## RbNaAuSb in Ama2, no. 40
r2SCAN results
remark: doubtful
electron effective mass: 0.37 electron masses

## Rb2VF4 in I4/mmm, no. 139
EV93 results
electron effective mass: 0.55 electron masses

## BeZnTe2 in I-42d, no. 122
PBEsol results
electron effective mass: 0.34 electron masses

## Hg2SiS4 in I-4, no. 82
PBEsol+D3(BJ) results
electron effective mass: 0.22 electron masses

## CsNaIn2Br4 in P2/m
r2SCAN results
electron effective mass: 0.50 electron masses

## HgZn2SeTe2 in Imm2, no. 44
PBEsol results
electron effective mass: 0.03 electron masses

## TiSi2C3 in P63mc, no. 186
LDA results
electron effective mass: 1.22 electron masses

## FeOsC8O8 in C2/m, no. 12
r2SCAN results
remark: doubtful
electron effective mass: 1.99 electron masses

## MgGa2Te4 in R-3m, no. 166
r2SCAN+D3(BJ) results
electron effective mass: 0.10 electron masses

## Cd4HgSe5 in R3m, no. 160
r2SCAN+D4 results
electron effective mass: 0.05 electron masses

## CsRbH4As2 in Pm, no. 6
HSE06 results
electron effective mass: 0.35 electron masses

## Ge3S5Se in R3, no. 146
vdW-DF2 results
electron effective mass: 0.37 electron masses